Computed values

Q: What does r2SCAN+rVV10 give for Mo(CO)₆ on fluorinated rutile TiO₂(110) (5.2 terminal F and 5.2 bridging F per nm²) (coverage 0.87 per nm², intact) (remark: the gap nearly closes, so it's sensitive to the cell and method; the surface is metastable, as it has a lower form)?
A: The shortest nonbonded distance from adsorbate C to surface F is 2.90 Å and the largest change in Mo-C bond length on adsorption is 0.010 Å.